First-principles data

Calculations on Al on Si's site next to O on N's site in Si2N2O (space group Cmc21) (charge +1, spin 1/2, about C1 symmetry) with DD-PBE0 on HSE06 geometries yield a total aluminum spin population of -0.01 electrons, a total nitrogen spin population of 0.94 electrons, a total oxygen spin population of 0.07 electrons and a total silicon spin population of -0.01 electrons. With HSE06, we obtain for F at the O position complexed with Al at the Si position in hafnium orthosilicate (HfSiO₄) (space group #141) (charge +1, spin 1/2, about C1 symmetry) a total aluminum spin population of 0.00 electrons, a total fluorine spin population of 0.00 electrons, a total hafnium spin population of -0.02 electrons, a total oxygen spin population of 1.02 electrons and a total silicon spin population of 0.00 electrons. Calculations on Al at the Zr position complexed with Al at the Zr position in monoclinic zirconium dioxide (space group #14) (charge -1, spin 1/2, about C1 symmetry) with DD-PBE0 on HSE06 geometries (remark: this charge is never the stable one) yield a total aluminum spin population of -0.01 electrons, a total oxygen spin population of 1.02 electrons and a total zirconium spin population of -0.01 electrons. Calculations on Ti at the Al position complexed with Si at the Al position in wurtzite aluminum nitride (space group #186) (charge -1, spin 3/2, about C1 symmetry) with DD-PBE0 on HSE06 geometries yield a total aluminum spin population of 0.58 electrons, a total nitrogen spin population of 0.53 electrons, a total silicon spin population of 0.03 electrons and a total titanium spin population of 1.86 electrons. With PBEsol on HSE06 geometries, we obtain for C on Al's site next to Zr on Al's site in α-Al2O3 (space group R-3c) (charge -1, spin 1/2, about C1 symmetry) (remark: this charge is never the stable one) a total aluminum spin population of 0.03 electrons, a total carbon spin population of 0.64 electrons, a total oxygen spin population of 0.23 electrons and a total zirconium spin population of 0.10 electrons. With PBEsol on HSE06 geometries, we obtain for Ta at the Hf position complexed with Al at the Hf position in hafnia (HfO₂) (space group #29) (charge +1, spin 1/2, about C1 symmetry) (remark: the electron may be partly the host's own) a total aluminum spin population of -0.01 electrons, a total hafnium spin population of -0.01 electrons, a total oxygen spin population of 1.02 electrons and a total tantalum spin population of 0.00 electrons. With HSE06, we obtain for interstitial H complexed with Al at the Ti position in rutile titania (space group #136) (charge +1, spin 1/2, about C1 symmetry) a total aluminum spin population of -0.01 electrons, a total hydrogen spin population of 0.00 electrons, a total oxygen spin population of 1.05 electrons and a total titanium spin population of -0.05 electrons. Calculations on N at the O position complexed with Al at the Ge position in alpha-quartz germania (charge 0, spin 1, about C1 symmetry) with HSE06 yield a total aluminum spin population of 0.00 electrons, a total germanium spin population of 0.00 electrons, a total nitrogen spin population of 1.84 electrons and a total oxygen spin population of 0.16 electrons. Calculations on Y at the Zr position complexed with Al at the Hf position in ordered Hf₀.₅Zr₀.₅O₂ (space group #7) (polar orthorhombic phase, Hf and Zr in alternate (001) planes, charge -1, spin 1/2, about C1 symmetry) with DD-PBE0 on HSE06 geometries (remark: this charge is never the stable one) yield a total aluminum spin population of -0.01 electrons, a total hafnium spin population of -0.01 electrons, a total oxygen spin population of 1.03 electrons, a total yttrium spin population of 0.00 electrons and a total zirconium spin population of -0.01 electrons. With PBEsol on HSE06 geometries, we obtain for interstitial H complexed with Al at the Y position in bixbyite yttria (charge +2, spin 1/2, on the Y site with 6 O at a mean 2.28 Å, about C1 symmetry) a total aluminum spin population of 0.00 electrons, a total hydrogen spin population of 0.00 electrons, a total oxygen spin population of 1.02 electrons and a total yttrium spin population of -0.02 electrons. With r2SCAN on HSE06 geometries, we obtain for Al on In's site next to Mo on In's site in bixbyite In2O3 (space group Ia-3) (charge +2, spin 1/2, on the In site with 6 O at a mean 2.18 Å and the In site with 6 O at a mean 2.19 Å, about C1 symmetry) a total aluminum spin population of 0.00 electrons, a total indium spin population of 0.04 electrons, a total molybdenum spin population of 0.81 electrons and a total oxygen spin population of 0.15 electrons. Calculations on B at the C position complexed with Al at the Si position in 4H-silicon carbide (4H polytype, charge +1, spin 1/2, on the hexagonal site of Si and the quasi-cubic site of C, about Cs symmetry) with DD-PBE0 on HSE06 geometries (remark: this charge is never the stable one; probably depends on the cell's size) yield a total aluminum spin population of 0.00 electrons, a total boron spin population of 0.15 electrons, a total carbon spin population of 0.75 electrons and a total silicon spin population of 0.10 electrons.